Simulation summary

Task: estimate the r²SCAN result for Ni2PdSn4 (#1).
Answer: average nearest-neighbor distance around Pd (CN = 8) 2.729 Å

Q: What does r²SCAN give for Mg8Ni5PdCu2 (#10)?
A: The average nearest-neighbor distance around Pd (CN = 8) is 2.666 Å and the average nearest-neighbor distance around Ni (CN = 8) is 2.646 Å.